Computed values

InGaZnO4 [P2/m], interstitial O next to interstitial O, Ga and Zn ordered in rows, charge -2, on the O site with 2 Ga at 1.89 to 1.90 Å and 2 Zn at 1.99 to 2.34 Å / r²SCAN (remark: such values missed their lab check) / initial-state ΔE$_{B}$(O 1s), defective minus perfect crystal, for a single atom 1.3 Å from the defect centre (lower signed value of 2 site types there): -2.64 eV / initial-state chemical shift of the oxygen 1s binding energy, referenced to the perfect lattice, for the atom with the higher value of 2 distinct kinds lying 1.3 Å from the centre of the defect: 0.59 eV / O 1s XPS binding energy shift from the pristine host (initial-state approximation, one atom 1.7 Å away from the defect center): 0.12 eV / O 1s XPS binding energy shift from the pristine host (initial-state approximation, one atom 2.6 Å away from the defect center): -0.63 eV / O 1s XPS binding energy shift from the pristine host (initial-state approximation, one atom 2.7 Å away from the defect center): -1.13 eV / O 1s XPS binding energy shift from the pristine host (initial-state approximation, one atom 2.9 Å away from the defect center): -0.97 eV
monoclinic zirconia, As$_{\mathrm{O}}$, charge -1, on the O site with 3 Zr at 2.05 to 2.16 Å / r²SCAN (remark: such values missed their lab check) / O 1s XPS binding energy shift from the pristine host (initial-state approximation, one atom 2.7 Å away from the defect center): -0.43 eV / initial-state ΔE$_{B}$(O 1s), defective minus perfect crystal, for a single atom 2.8 Å from the defect centre (lower signed value of 2 site types there): -0.35 eV / initial-state chemical shift of the oxygen 1s binding energy, referenced to the perfect lattice, for the atom with the higher value of 2 distinct kinds lying 2.8 Å from the centre of the defect: -0.23 eV / initial-state ΔE$_{B}$(O 1s), defective minus perfect crystal, for a single atom 2.9 Å from the defect centre (lower signed value of 2 site types there): -0.35 eV / oxygen 1s initial-state chemical shift in binding energy, referenced to the perfect lattice and averaged over the 2 atoms in the higher-valued of 2 distinct sets lying 2.9 Å from the centre of the defect: -0.28 eV / O 1s XPS binding energy shift from the pristine host (initial-state approximation, one atom 3.0 Å away from the defect center): -0.09 eV
monoclinic hafnium oxide [P2$_{1}$/c, monoclinic], O$_{\mathrm{i}}$, charge +2 / r²SCAN (remark: such values missed their lab check) / O 1s XPS binding energy shift from the pristine host (initial-state approximation, one atom 0.0 Å away from the defect center): 6.15 eV / initial-state ΔE$_{B}$(O 1s), defective minus perfect crystal, for a single atom 1.5 Å from the defect centre (lower signed value of 2 site types there): 3.73 eV / initial-state chemical shift of the oxygen 1s binding energy, referenced to the perfect lattice, for the atom with the higher value of 2 distinct kinds lying 1.5 Å from the centre of the defect: 3.84 eV / initial-state ΔE$_{B}$(O 1s), defective minus perfect crystal, for a single atom 2.4 Å from the defect centre (lower signed value of 2 site types there): 0.39 eV / initial-state chemical shift of the oxygen 1s binding energy, referenced to the perfect lattice, for the atom with the higher value of 2 distinct kinds lying 2.4 Å from the centre of the defect: 0.47 eV / O 1s XPS binding energy shift from the pristine host (initial-state approximation, one atom 2.6 Å away from the defect center): 0.32 eV
bixbyite In2O3 [Ia-3], Ga on In's site next to a vacancy of O, charge +2, on the In site with 6 O at 2.13 to 2.23 Å / r²SCAN (remark: such values missed their lab check) / O 1s XPS binding energy shift from the pristine host (initial-state approximation, one atom 1.8 Å away from the defect center): 1.21 eV / O 1s XPS binding energy shift from the pristine host (initial-state approximation, one atom 1.9 Å away from the defect center): 0.98 eV / O 1s XPS binding energy shift from the pristine host (initial-state approximation, one atom 2.0 Å away from the defect center): 1.06 eV / O 1s XPS binding energy shift from the pristine host (initial-state approximation, one atom 2.7 Å away from the defect center): 0.68 eV / O 1s XPS binding energy shift from the pristine host (initial-state approximation, one atom 3.1 Å away from the defect center): 0.72 eV / O 1s XPS binding energy shift from the pristine host (initial-state approximation, one atom 3.3 Å away from the defect center): 1.13 eV
low quartz (silica), V$_{\mathrm{Si}}$, charge 0 / r²SCAN (remark: such values missed their lab check) / O 1s XPS binding energy shift from the pristine host (initial-state approximation, one atom 4.4 Å away from the defect center): 0.33 eV
cubic Y2O3 [Ia-3], interstitial O, charge -2 / r²SCAN (remark: such values missed their lab check) / O 1s XPS binding energy shift from the pristine host (initial-state approximation, one atom 0.0 Å away from the defect center): -1.54 eV / initial-state O 1s BE shift vs. the perfect crystal (avg. of 3 atoms, 2.6 Å from defect center): -0.86 eV / initial-state O 1s BE shift vs. the perfect crystal (avg. of 3 atoms, 2.7 Å from defect center): -0.76 eV / initial-state O 1s BE shift vs. the perfect crystal (avg. of 3 atoms, 3.7 Å from defect center): -0.49 eV / initial-state O 1s BE shift vs. the perfect crystal (avg. of 2 atoms, 4.1 Å from defect center): -0.54 eV
β-gallium oxide, S$_{\mathrm{O}}$–V$_{\mathrm{O}}$ pair, charge +2, on the O site with 4 Ga at 1.87 to 2.07 Å and the O site with 3 Ga at 1.84 to 1.94 Å / r²SCAN (remark: such values missed their lab check) / initial-state O 1s ΔBE referenced to the defect-free host (1 atom, distance to defect center 3.5 Å, algebraic maximum over 3 nonequivalent sites at that distance): 1.05 eV / O 1s XPS binding energy shift from the pristine host (initial-state approximation, one atom 4.1 Å away from the defect center): 0.75 eV / O 1s XPS binding energy shift from the pristine host (initial-state approximation, one atom 4.9 Å away from the defect center): 1.28 eV
alpha-alumina, Ga$_{\mathrm{Al}}$–O$_{\mathrm{i}}$ pair, charge 0 / r²SCAN (remark: such values missed their lab check) / O 1s XPS binding energy shift from the pristine host (initial-state approximation, one atom 1.2 Å away from the defect center): 1.52 eV / O 1s XPS binding energy shift from the pristine host (initial-state approximation, one atom 1.3 Å away from the defect center): 1.56 eV / O 1s XPS binding energy shift from the pristine host (initial-state approximation, one atom 1.9 Å away from the defect center): 0.01 eV / O 1s XPS binding energy shift from the pristine host (initial-state approximation, one atom 2.0 Å away from the defect center): 0.44 eV / O 1s XPS binding energy shift from the pristine host (initial-state approximation, one atom 2.2 Å away from the defect center): 0.11 eV / O 1s XPS binding energy shift from the pristine host (initial-state approximation, one atom 2.6 Å away from the defect center): 0.10 eV